Simulation summary

CdInPS (space group R3m)
functional: DFT-r2SCAN
r2SCAN-BTE κl ∥ a at 300 K: 18.86 W/m·K
b-axis κl at T = 300 K obtained by solving the BTE with the r²SCAN functional: 18.86 W/m·K
c-axis lattice thermal conductivity at 300 K from the Boltzmann transport equation with r2SCAN: 17.53 W/m·K
r2SCAN BTE mean free path Λ50 at 50% thermal conductivity accumulation at 300 K: 215.0 nm
κL (avg., isotopically pure, 300 K, r2SCAN-BTE): 19.03 W/m·K
fractional four-phonon contribution to the inverse lifetime of heat-carrying phonons at 300 K from Boltzmann transport theory at the r2SCAN level: 23.7 %